Simulation summary

r2SCAN+rVV10 run on potassium tin bromide (K2SnBr6) (P4/mnc) finished: first-order pressure coefficient of the electronic gap = -18.4 meV/GPa, theoretical volume deformation potential of the band gap aV = 0.32 eV, theoretical aV (lowest direct gap) = 0.32 eV, bulk modulus under hydrostatic loading = 17.1 GPa; vs experiment: K2SnBr6 (phase not stated): bulk modulus = 12.5 GPa
r2SCAN meta-GGA run on calcium lead fluoride (CaPbF6) (Fm-3m) finished: first-order pressure coefficient of the electronic gap = 98.1 meV/GPa, theoretical volume deformation potential of the band gap aV = -5.58 eV, theoretical aV (lowest direct gap) = -5.58 eV, bulk modulus under hydrostatic loading = 56.9 GPa
r2SCAN meta-GGA run on C6Cs2N6OsZn (Fm-3m) finished: first-order pressure coefficient of the electronic gap = 3.2 meV/GPa, theoretical volume deformation potential of the band gap aV = -0.21 eV, theoretical aV (lowest direct gap) = -0.61 eV, bulk modulus under hydrostatic loading = 64.2 GPa
r2SCAN+rVV10 run on Cs3O3SeV (P21/m) finished: first-order pressure coefficient of the electronic gap = 2.9 meV/GPa, theoretical volume deformation potential of the band gap aV = -0.07 eV, theoretical aV (lowest direct gap) = -0.07 eV, bulk modulus under hydrostatic loading = 24.9 GPa
r2SCAN+rVV10 run on layered Cs3I9Sb2 finished: first-order pressure coefficient of the electronic gap = -162 meV/GPa, theoretical volume deformation potential of the band gap aV = 2.31 eV, theoretical aV (lowest direct gap) = 1.83 eV, bulk modulus under hydrostatic loading = 14.3 GPa
r2SCAN meta-GGA run on Cl4H2O2Rb2Se (Cmc21) finished: first-order pressure coefficient of the electronic gap = -84.3 meV/GPa, theoretical volume deformation potential of the band gap aV = 1.29 eV, theoretical aV (lowest direct gap) = 0.53 eV, bulk modulus under hydrostatic loading = 15.3 GPa
r2SCAN+rVV10 run on Rb2PtBrCl3 (Amm2) finished: first-order pressure coefficient of the electronic gap = -60.6 meV/GPa, theoretical volume deformation potential of the band gap aV = 0.91 eV, theoretical aV (lowest direct gap) = 0.91 eV, bulk modulus under hydrostatic loading = 15.1 GPa
r2SCAN+U run on strontium nickel titanium oxide (Sr2NiTiO6) (Fm-3m) finished: first-order pressure coefficient of the electronic gap = 18.8 meV/GPa, theoretical volume deformation potential of the band gap aV = -3.48 eV, theoretical aV (lowest direct gap) = -3.48 eV, bulk modulus under hydrostatic loading = 185 GPa
r2SCAN meta-GGA run on Au2BaO16S4 (C2/m) finished: first-order pressure coefficient of the electronic gap = 5.9 meV/GPa, theoretical volume deformation potential of the band gap aV = -0.06 eV, theoretical aV (lowest direct gap) = 0.07 eV, bulk modulus under hydrostatic loading = 10.7 GPa
r2SCAN meta-GGA run on copper gallium molybdenum oxide (CuGaMo2O8) (C2/c) finished: first-order pressure coefficient of the electronic gap = -1.1 meV/GPa, theoretical volume deformation potential of the band gap aV = 0.19 eV, theoretical aV (lowest direct gap) = -0.81 eV, bulk modulus under hydrostatic loading = 164 GPa
r2SCAN meta-GGA run on EuN2O2Si2 (P1) finished: first-order pressure coefficient of the electronic gap = 6.3 meV/GPa, theoretical volume deformation potential of the band gap aV = -0.72 eV, theoretical aV (lowest direct gap) = -0.79 eV, d ln M/d ln V = 0.01, bulk modulus under hydrostatic loading = 115 GPa
r2SCAN+rVV10 run on C5H6N2O4 (P-1) finished: first-order pressure coefficient of the electronic gap = -38.7 meV/GPa, theoretical volume deformation potential of the band gap aV = 0.60 eV, theoretical aV (lowest direct gap) = 0.72 eV, bulk modulus under hydrostatic loading = 15.4 GPa
r2SCAN+U run on magnesium tantalum molybdenum oxide (MgTaMoO6) (P42nm) finished: first-order pressure coefficient of the electronic gap = -4.2 meV/GPa, theoretical volume deformation potential of the band gap aV = 0.83 eV, theoretical aV (lowest direct gap) = 0.75 eV, d ln M/d ln V = 0.40, bulk modulus under hydrostatic loading = 196 GPa
r2SCAN meta-GGA run on AgZn2BO4 (I-42m) finished: first-order pressure coefficient of the electronic gap = 20.7 meV/GPa, theoretical volume deformation potential of the band gap aV = -3.28 eV, theoretical aV (lowest direct gap) = -4.20 eV, bulk modulus under hydrostatic loading = 158 GPa
r2SCAN meta-GGA run on colquiriite-type F6GaLiSr finished: first-order pressure coefficient of the electronic gap = 66.5 meV/GPa, theoretical volume deformation potential of the band gap aV = -4.19 eV, theoretical aV (lowest direct gap) = -4.39 eV, bulk modulus under hydrostatic loading = 63.1 GPa
r2SCAN meta-GGA run on AgAl2O(BO3)2 (C2) finished: first-order pressure coefficient of the electronic gap = 27.2 meV/GPa, theoretical volume deformation potential of the band gap aV = -2.70 eV, theoretical aV (lowest direct gap) = -2.00 eV, d ln M/d ln V = 0.10, bulk modulus under hydrostatic loading = 99.4 GPa
r2SCAN+rVV10 run on cesium mercury bromide (CsHg2Br5) (P21/m) finished: first-order pressure coefficient of the electronic gap = -61.7 meV/GPa, theoretical volume deformation potential of the band gap aV = 0.98 eV, theoretical aV (lowest direct gap) = 0.67 eV, bulk modulus under hydrostatic loading = 15.9 GPa
r2SCAN+U run on zinc cobalt tin fluoride (ZnCoSnF6) (P312) finished: first-order pressure coefficient of the electronic gap = -82.3 meV/GPa, theoretical volume deformation potential of the band gap aV = 6.09 eV, theoretical aV (lowest direct gap) = 6.28 eV, d ln M/d ln V = 0.00, bulk modulus under hydrostatic loading = 74.0 GPa
r2SCAN+U run on cesium thallium vanadium fluoride (Cs2TlVF6) (R-3m) finished: first-order pressure coefficient of the electronic gap = -8.0 meV/GPa, theoretical volume deformation potential of the band gap aV = 0.32 eV, theoretical aV (lowest direct gap) = 0.27 eV, d ln M/d ln V = 0.01, bulk modulus under hydrostatic loading = 40.8 GPa
r2SCAN+rVV10 run on C19H14NP (P-1) finished: first-order pressure coefficient of the electronic gap = -95.9 meV/GPa, theoretical volume deformation potential of the band gap aV = 1.03 eV, theoretical aV (lowest direct gap) = 1.09 eV, bulk modulus under hydrostatic loading = 10.7 GPa
r2SCAN+rVV10 run on cesium manganese selenide (CsMnSe2) (C2/c) finished: first-order pressure coefficient of the electronic gap = -85.1 meV/GPa, theoretical volume deformation potential of the band gap aV = 1.28 eV, theoretical aV (lowest direct gap) = 0.68 eV, d ln M/d ln V = 0.13, bulk modulus under hydrostatic loading = 15.1 GPa
r2SCAN+rVV10 run on C8H9NO3 (P-1) finished: first-order pressure coefficient of the electronic gap = -18.9 meV/GPa, theoretical volume deformation potential of the band gap aV = 0.26 eV, theoretical aV (lowest direct gap) = 0.08 eV, bulk modulus under hydrostatic loading = 13.7 GPa
r2SCAN meta-GGA run on SmAsO4 (I41/a) (remark: 4f levels left out) finished: first-order pressure coefficient of the electronic gap = 39.6 meV/GPa, theoretical volume deformation potential of the band gap aV = -6.13 eV, theoretical aV (lowest direct gap) = -6.13 eV, bulk modulus under hydrostatic loading = 155 GPa
r2SCAN meta-GGA run on yttrium silver tin sulfide (YAgSn2S4) (P2/m) finished: first-order pressure coefficient of the electronic gap = -32.8 meV/GPa, theoretical volume deformation potential of the band gap aV = 2.15 eV, bulk modulus under hydrostatic loading = 65.7 GPa
r2SCAN+rVV10 run on C4H10K2O12P4Zn2 (P-1) finished: first-order pressure coefficient of the electronic gap = 100 meV/GPa, theoretical volume deformation potential of the band gap aV = -3.91 eV, theoretical aV (lowest direct gap) = -3.91 eV, bulk modulus under hydrostatic loading = 39.0 GPa
r2SCAN+rVV10 run on Cs5FS2 (C2/c) finished: first-order pressure coefficient of the electronic gap = 362 meV/GPa, theoretical volume deformation potential of the band gap aV = -5.51 eV, theoretical aV (lowest direct gap) = -5.51 eV, bulk modulus under hydrostatic loading = 15.2 GPa
r2SCAN+U run on Ba3NbV2O9 (Cm) finished: first-order pressure coefficient of the electronic gap = -18.2 meV/GPa, theoretical volume deformation potential of the band gap aV = 2.86 eV, theoretical aV (lowest direct gap) = 2.83 eV, d ln M/d ln V = 0.43, bulk modulus under hydrostatic loading = 157 GPa
r2SCAN+rVV10 run on K3PS4 (Pnma) finished: first-order pressure coefficient of the electronic gap = 80.8 meV/GPa, theoretical volume deformation potential of the band gap aV = -1.80 eV, theoretical aV (lowest direct gap) = -1.80 eV, bulk modulus under hydrostatic loading = 22.2 GPa
r2SCAN meta-GGA run on AgCuF2Se2Sr2 (P-4m2) finished: first-order pressure coefficient of the electronic gap = 58.9 meV/GPa, theoretical volume deformation potential of the band gap aV = -3.61 eV, theoretical aV (lowest direct gap) = -3.61 eV, bulk modulus under hydrostatic loading = 61.3 GPa
r2SCAN meta-GGA run on MgO5Se2 (Pbcn) finished: first-order pressure coefficient of the electronic gap = -3.2 meV/GPa, theoretical volume deformation potential of the band gap aV = 0.20 eV, theoretical aV (lowest direct gap) = 0.20 eV, bulk modulus under hydrostatic loading = 63.1 GPa
r2SCAN meta-GGA run on Au2CaO16S4 (C2/m) finished: first-order pressure coefficient of the electronic gap = 31.8 meV/GPa, theoretical volume deformation potential of the band gap aV = -0.74 eV, theoretical aV (lowest direct gap) = -0.42 eV, bulk modulus under hydrostatic loading = 23.3 GPa
r2SCAN+rVV10 run on Fr2KNbTe4 (I-42m) finished: first-order pressure coefficient of the electronic gap = -56.5 meV/GPa, theoretical volume deformation potential of the band gap aV = 0.75 eV, theoretical aV (lowest direct gap) = 0.75 eV, bulk modulus under hydrostatic loading = 13.3 GPa